{"compound": "orthorhombic SnCa5SrGeO2", "space_group": "Amm2, no. 38", "method": "PBEsol", "bulk modulus [GPa]": 59}
{"compound": "tetragonal ordered CdSe0.5S0.5", "space_group": "P-4m2, no. 115", "method": "r2SCAN+D3(BJ)", "bulk modulus [GPa]": 59}
{"compound": "tetragonal ordered AlAs0.5P0.5", "space_group": "P4/mmm, no. 123", "method": "PET-OMat-S (machine-learned potential)", "bulk modulus [GPa]": 97}
{"compound": "Ba3SrPb4", "space_group": "Cm", "method": "PET-OMat-S (machine-learned potential)", "bulk modulus [GPa]": 24}
{"compound": "cubic WInO3", "space_group": "Pm-3m, no. 221", "method": "PET-MAD-S 1.6 (machine-learned potential)", "bulk modulus [GPa]": 223}
{"compound": "monoclinic InAlSc3N5", "space_group": "Cm, no. 8", "method": "PET-MAD-S 1.6 (machine-learned potential)", "bulk modulus [GPa]": 203}
{"compound": "tetragonal GaInCdSe4", "space_group": "I-4, no. 82", "method": "revPBE", "bulk modulus [GPa]": 27}
{"compound": "face-centered cubic Pt", "method": "PET-OMAD-S (machine-learned potential)", "bulk modulus [GPa]": 264, "measured": "bulk modulus 278.3 GPa (fcc)"}
{"compound": "InGa3N4", "space_group": "P-43m", "method": "r2SCAN", "bulk modulus [GPa]": 179}
{"compound": "CdMnCl4", "space_group": "C2/m", "method": "LDA", "bulk modulus [GPa]": 28}
{"compound": "monoclinic HgCd5S3Se3", "space_group": "Pm, no. 6", "method": "Stillinger-Weber (force field)", "bulk modulus [GPa]": 58}
{"compound": "monoclinic CdCaCl4", "space_group": "C2/m, no. 12", "method": "PET-OMat-S+D3(BJ) (machine-learned potential)", "bulk modulus [GPa]": 19}
{"compound": "InW3", "space_group": "Fm-3m", "method": "PBE", "bulk modulus [GPa]": 232}
{"compound": "monoclinic InAlSc4N6", "space_group": "C2/m, no. 12", "method": "MACE-MPA-0 (machine-learned potential)", "bulk modulus [GPa]": 200}
{"compound": "cubic ordered HgTe0.25S0.75", "space_group": "P-43m, no. 215", "method": "PBEsol", "bulk modulus [GPa]": 54}
{"compound": "monoclinic GaIn4As3Sb2", "space_group": "Cm, no. 8", "method": "MACE-MPA-0 (machine-learned potential)", "bulk modulus [GPa]": 46}
{"compound": "tetragonal Sc2SrBa2S6", "space_group": "I4mm, no. 107", "method": "PET-MAD-S 1.6 (machine-learned potential)", "bulk modulus [GPa]": 52}
{"compound": "tetragonal RuNiCo2Si8", "space_group": "I4/mmm, no. 139", "method": "GFN1-xTB (tight binding)", "bulk modulus [GPa]": 135}
{"compound": "Sn3PbSe2S2", "space_group": "P4/mmm", "method": "vdW-DF2", "bulk modulus [GPa]": 43}
{"compound": "trigonal NiCuTe2", "space_group": "P-3m1, no. 164", "method": "PET-OMat-S (machine-learned potential)", "bulk modulus [GPa]": 84}
{"compound": "YNbO4", "space_group": "P21", "method": "SevenNet-l3i5 (machine-learned potential)", "bulk modulus [GPa]": 139}
{"compound": "tetragonal ZrHfGeSiO8", "space_group": "I-4, no. 82", "method": "PBEsol", "bulk modulus [GPa]": 237}
{"compound": "YAl4N5", "space_group": "C2/m", "method": "PET-OMat-S (machine-learned potential)", "bulk modulus [GPa]": 149}
{"compound": "orthorhombic Na5Ba3Cs4", "space_group": "Amm2, no. 38", "method": "MACE-MPA-0 (machine-learned potential)", "remark": "doubtful: it relaxed to a cell whose proportions differ from the given one's by over 8%", "bulk modulus [GPa]": 4}
{"compound": "cubic ordered GaSb0.75As0.25", "space_group": "P-43m, no. 215", "method": "PET-OMat-S (machine-learned potential)", "bulk modulus [GPa]": 47}
{"compound": "tetragonal LiCsBrCl", "space_group": "P4/nmm, no. 129", "method": "revPBE+D3(BJ)", "bulk modulus [GPa]": 16}
{"compound": "diamond cubic Si", "method": "LDA", "bulk modulus [GPa]": 97, "measured": "bulk modulus 98 GPa (isothermal)"}
{"compound": "orthorhombic TiNb2C3", "space_group": "Immm, no. 71", "method": "PET-OMat-S (machine-learned potential)", "bulk modulus [GPa]": 278}
{"compound": "rhombohedral PbSiGe2", "space_group": "R3m, no. 160", "method": "PET-MAD-S 1.6 (machine-learned potential)", "bulk modulus [GPa]": 55}
{"compound": "MoMnCo2P2", "space_group": "Pmn21", "method": "SevenNet-l3i5 (machine-learned potential)", "bulk modulus [GPa]": 194}
{"compound": "trigonal ordered SnSe1.75S0.25", "space_group": "P3m1, no. 156", "method": "PET-OMAD-S+D3(BJ) (machine-learned potential)", "remark": "doubtful: it relaxed to a cell whose proportions differ from the given one's by over 8%", "bulk modulus [GPa]": 47}
{"compound": "rhombohedral ordered Cs0.25K0.75Cl", "space_group": "R-3m, no. 166", "method": "PBE", "bulk modulus [GPa]": 16}